When a neutral Te vacancy (site 5 of 6) in a sheet of Bi3SbTe6 (20-atom cell, from the pure elements) is calculated with optB88-vdW (remark: doubtful: it includes the strain energy of another functional's geometry), the formation energy E_f is 1.4 eV.

We ran PBE+D3(BJ) on a neutral Si-on-Ge antisite in Ge3Si3N8 (space group R3) (28-atom cell, from the pure elements) (remark: doubtful: it includes the strain energy of another functional's geometry) and found that its formation energy E_f is -2.8 eV.

We ran PET-OMat-S (machine-learned potential) on a neutral vacancy on the hafnium sublattice (V_Hf) (5-fold site) in Hf₄CN₂ (space group No. 119) (35-atom simulation cell, with respect to the elemental phases) and found that its formation energy E_f is 5.0 eV.

When a neutral S vacancy (site 2 of 5) in W4S5Se3 (space group Pm) (24-atom cell, from the pure elements) is calculated with SevenNet-0+D3(BJ) (machine-learned potential), the formation energy E_f is 3.8 eV.

When a neutral niobium interstitial (Nbᵢ) in NbSeTe (space group No. 156) (36-atom simulation cell, with respect to the elemental phases) is calculated with rev-vdW-DF2 (remark: doubtful: it includes the strain energy of another functional's geometry), the formation energy E_f is -0.3 eV.

We ran DFT-PBEsol on neutral hydrogen in an interstitial position (Hᵢ) in Sc₂AlN₃ (space group No. 10) (24-atom simulation cell, with respect to the elemental phases) (remark: doubtful: it includes the strain energy of another functional's geometry) and found that its formation energy E_f is 0.9 eV.

We ran DFT-PBEsol on a neutral vacancy on the oxygen sublattice (V_O) in rutile-type silica (24-atom supercell, O-rich conditions) (remark: doubtful: it includes the strain energy of another functional's geometry) and found that its formation energy E_f is 6.6 eV.

We ran DFT-PBEsol on a neutral aluminum interstitial (Alᵢ) in ordered In₀.₇₅Al₀.₂₅Sb (space group No. 156) (32-atom simulation cell, with respect to the elemental phases) (remark: doubtful) and found that its formation energy E_f is 1.1 eV.

We ran DFT-r2SCAN on a neutral monovacancy (V_Pd) in palladium (space group No. 225) (27-atom simulation cell, with respect to the elemental phases) and found that its formation energy E_f is 1.3 eV. Experimentally, Pd (fcc, Fm-3m) has a vacancy formation energy of 1.85 eV.

We ran MACE-MPA-0 (machine-learned potential) on a neutral Co-on-Si antisite in fluorite-type CoSi2 (space group Fm-3m) (24-atom cell, Si-rich) and found that its formation energy E_f is 2.5 eV.

When a neutral vacancy on the gallium sublattice (V_Ga) (next to 6 Ga and 6 Ge) in Ga₃Ge₂ (space group No. 166) (35-atom supercell, Ga-rich conditions) is calculated with RPBE (remark: doubtful: it includes the strain energy of another functional's geometry), the formation energy E_f is -0.1 eV.

When a neutral bromine interstitial (Brᵢ) in cesium tetrabromoaluminate (space group No. 62) (24-atom simulation cell, with respect to the elemental phases) is calculated with PET-OMat-S (machine-learned potential), the formation energy E_f is 0.6 eV.

We ran optB88-vdW on neutral antisite tungsten on the titanium sublattice (W_Ti) (site 1 of 2) in Ti₂W₃CN₄ (space group No. 156) (40-atom simulation cell, with respect to the elemental phases) (remark: doubtful: it includes the strain energy of another functional's geometry) and found that its formation energy E_f is 1.9 eV.

We ran DFT-r2SCAN on a neutral vacancy on the zirconium sublattice (V_Zr) in zirconium diarsenide (space group No. 62) (24-atom supercell, Zr-rich conditions) and found that its formation energy E_f is 4.5 eV.

We ran DFT-PBEsol on a neutral Ge vacancy (site 2 of 3) in Ge3Si2C3 (space group P3m1) (32-atom cell, from the pure elements) (remark: doubtful: it includes the strain energy of another functional's geometry) and found that its formation energy E_f is -1.4 eV.

We ran DFT-PBE on neutral antisite cobalt on the silicon sublattice (Co_Si) (next to 4 Ni) in CoNi₃Si₈ (space group No. 47) (24-atom simulation cell, with respect to the elemental phases) (remark: doubtful: it includes the strain energy of another functional's geometry) and found that its formation energy E_f is 0.6 eV.

We ran WC on neutral antisite silicon on the tin sublattice (Si_Sn) in SnSi₂C₃ (space group No. 156) (54-atom simulation cell, with respect to the elemental phases) (remark: doubtful: it includes the strain energy of another functional's geometry) and found that its formation energy E_f is -2.8 eV.

When a neutral vacancy on the cobalt sublattice (V_Co) (site 4 of 4) in Th2Zn17-type Th₂Co₁₇ (38-atom supercell, Co-rich conditions) is calculated with MACE-MPA-0 (machine-learned potential), the formation energy E_f is 1.4 eV.

We ran rSCAN on a neutral vacancy on the gallium sublattice (V_Ga) (site 2 of 6) in Ga₆AlAs₇ (space group No. 8) (42-atom simulation cell, with respect to the elemental phases) (remark: doubtful: it includes the strain energy of another functional's geometry) and found that its formation energy E_f is 3.8 eV.

When neutral antisite magnesium on the zinc sublattice (Mg_Zn) in ordered Mg₀.₅Zn₀.₅O (space group No. 166) (64-atom simulation cell, with respect to the elemental phases) is calculated with DFT-PBEsol, the formation energy E_f is -2.8 eV.

We ran PET-OMat-S (machine-learned potential) on a neutral vacancy on the hafnium sublattice (V_Hf) in Hf₂ZrS₆ (space group No. 164) (36-atom simulation cell, with respect to the elemental phases) (remark: doubtful: it includes the strain energy of another functional's geometry) and found that its formation energy E_f is 9.0 eV.

We ran DFT-PBEsol on a neutral arsenic interstitial (Asᵢ) in ordered Ga₀.₅Al₀.₅P₀.₅As₀.₅ (space group No. 25) (32-atom simulation cell, with respect to the elemental phases) and found that its formation energy E_f is 3.4 eV.

We ran DFT-PBE on a neutral S vacancy (next to 5 Bi and 1 Sb) in a sheet of Bi3SbS3Te3 (20-atom cell, from the pure elements) and found that its formation energy E_f is 1.6 eV.

We ran r²SCAN+D3(BJ) on a neutral vacancy on the niobium sublattice (V_Nb) (site 2 of 3) in Hf₂Nb₃WN₆ (space group No. 156) (48-atom simulation cell, with respect to the elemental phases) (remark: doubtful: it includes the strain energy of another functional's geometry) and found that its formation energy E_f is 1.8 eV.

When neutral antisite titanium on the zirconium sublattice (Ti_Zr) in ordered Zr₀.₅Ti₀.₅N (space group No. 166) (32-atom simulation cell, with respect to the elemental phases) is calculated with DFT-PBE, the formation energy E_f is 0.1 eV.

We ran DFT-r2SCAN on neutral antisite gallium on the aluminum sublattice (Ga_Al) in GaAlNAs (space group No. 156) (36-atom simulation cell, with respect to the elemental phases) and found that its formation energy E_f is 0.7 eV.

When a neutral Nb vacancy in TiNbO4 (space group Cmmm) (24-atom cell, from the pure elements) is calculated with DFT-PBEsol (remark: doubtful: it includes the strain energy of another functional's geometry), the formation energy E_f is 4.9 eV.

We ran r²SCAN+rVV10 on a neutral scandium interstitial (Scᵢ) in half-Heusler ScNiSb (24-atom simulation cell, with respect to the elemental phases) (remark: doubtful: it includes the strain energy of another functional's geometry) and found that its formation energy E_f is 2.6 eV.

When neutral antisite selenium on the sulfur sublattice (Se_S) in ordered GeS₀.₅Se₀.₅ (space group No. 31) (+2.4% biaxial strain in the (010) plane of the ordered structure, 32-atom supercell, referenced to the pure elements) is calculated with PET-OMat-S (machine-learned potential) (remark: doubtful: it includes the strain energy of another functional's geometry), the formation energy E_f is 0.0 eV.

When neutral antisite mercury on the zinc sublattice (Hg_Zn) (site 1 of 4) in ordered Hg₀.₂Zn₀.₈Te (space group No. 8) (30-atom simulation cell, with respect to the elemental phases) is calculated with DFT-PBE (remark: doubtful), the formation energy E_f is 0.7 eV.

When a neutral Al-on-Sc antisite (site 1 of 2) in ScAlN2 (space group C2/m) (24-atom cell, from the pure elements) is calculated with DFT-r2SCAN, the formation energy E_f is 1.5 eV.

When a neutral vacancy on the titanium sublattice (V_Ti) in TiTaAl₆ (space group No. 123) (32-atom simulation cell, with respect to the elemental phases) is calculated with DFT-r2SCAN, the formation energy E_f is 2.9 eV.